Task: estimate the r2SCAN result for Li2TaO3 (space group C2/m) (remark: without LO-TO splitting).
Answer: ω_max(Γ) 692 1/cm

Task: estimate the r2SCAN result for Be2TeSe (space group I-42d).
Answer: wavenumber of the most intense Raman band 472 1/cm, area fraction of the most intense Raman line in per cent 35, differential Raman cross section per unit volume of the strongest line 290 ×10⁻⁹ per cm per sr, spectrally integrated Raman efficiency (all bands) 840 ×10⁻⁹ per cm per sr and average electronic contribution to the dielectric constant 6.32

Q: What does r2SCAN+rVV10 give for PdAuF6 (space group P-1) (remark: without LO-TO splitting)?
A: The ω_max(Γ) is 589 1/cm.

Task: estimate the r2SCAN + SOC result for p-type carriers in Ba3TiSn2O9 (space group P-3m1).
Answer: Seebeck coefficient at 600 K and a carrier concentration of 1e+18 cm⁻³ 801 μV/K, Seebeck coefficient at 600 K and a carrier concentration of 1e+19 cm⁻³ 603 μV/K, Seebeck coefficient at 600 K and a carrier concentration of 1e+20 cm⁻³ 405 μV/K and Seebeck coefficient at 600 K and a carrier concentration of 1e+21 cm⁻³ 207 μV/K